First-principles data

amorphous In-Ga oxide (In:Ga = 2:1), O atom (bonded to 4 In; to 3 In without the defect; 2.80 Å from the defect) at interstitial H (charge -1; as a hydroxyl; nearest metals Ga at 2.4 Å, In at 2.5 Å, Ga at 2.6 Å, In at 2.6 Å and In at 2.7 Å) by HSE06 on r²SCAN geometries (remark: such values missed their lab check; a learned potential made the glass; metals trap two of the electrons, and in HSE06 such forms are almost never as stable as charge +1) => oxygen-17 quadrupolar coupling C_Q -2.64 MHz